compound  symmetry  functional  valence-band separation Ev1 − Ev2 [eV]
rhombohedral KAtO3  No. 160  r²SCAN  1.11
K2FeC4O4  Fddd  r²SCAN  0.00
tetragonal ordered Mg0.2Hg0.8Te  No. 119  r2SCAN+rVV10  0.00
C4H6N8O4  Fdd2  r2SCAN+rVV10  0.00
triclinic Li2Pb9(P4O13)2(P2O7)2  No. 2  r²SCAN  0.00
triclinic C9H10ClNO5S  No. 2  r2SCAN+rVV10  0.02
YAg3Sc2Te6  C2/m  r2SCAN+rVV10  0.00
monoclinic Ba2Sb2O2Se3  No. 12  r2SCAN+rVV10  1.33
rhombohedral KYPo2  No. 166  r2SCAN+rVV10  0.00
Y2Zr8O19  P-4m2  r²SCAN  0.54
orthorhombic Sr3GaP3  No. 64  r2SCAN+rVV10  0.02
orthorhombic C2H8NO3P  No. 19  r2SCAN+rVV10  0.00
KNaSe5  Cm  r2SCAN+rVV10  1.01
C14H15ClO2  P21  r2SCAN+rVV10  0.00
tetragonal Ba2TmO3Cl  No. 129  r²SCAN  0.00
Na2ZnGeSe4  I-4  r2SCAN+rVV10  0.51
Rb2TiI6  Fm-3m  r2SCAN+rVV10  0.00
triclinic RbTlGeO2S  No. 2  r²SCAN  0.18
monoclinic YScO2(O2)  No. 8  r²SCAN  0.03
tetragonal Rb2TaSCl5  No. 107  r2SCAN+rVV10  0.00
BiGaAl2O6  C2/c  r²SCAN  0.00
orthorhombic Sr3SeS2  No. 71  r2SCAN+rVV10  0.00
Rb2Au2SeS  Amm2  r2SCAN+rVV10  0.93
Ba3ZnGe2O8  P-3m1  r²SCAN  0.00